DFT results

crystal & system & method & density of electronic states g(E) within roughly 0.2 eV on either side of the Fermi level [states/eV per atom] & mean magnitude of the group velocity on the Fermi surface [10⁵ m/s] & unscreened plasma energy averaged over polarisation directions [eV] & basal-plane Drude plasma energy ħω_p [eV] & ω$_p$ ∥ c [eV] & orientation-averaged ρλ product [10⁻¹⁶ Ω m²] \\
\hline
hexagonal close-packed thallium metal & at a pressure of 1.5 GPa & DFT (PBE) & 0.439 & 11.01 & 7.581 & 7.062 & 8.525 & 10.98 \\